When normal spinel In2MgS4 (temperature: 600, doping: 19) is calculated with r2SCAN's bands with HSE06's correction to the gap (with spin-orbit coupling), the calculated bandgap including spin-orbit coupling (negative if the bands overlap) is 2.74 eV.
When K2Ni3Se4 (space group Fddd, #70) (temperature: 600, doping: 19) is calculated with r2SCAN's bands with HSE06's correction to the gap (with spin-orbit coupling), the calculated bandgap including spin-orbit coupling (negative if the bands overlap) is 1.64 eV.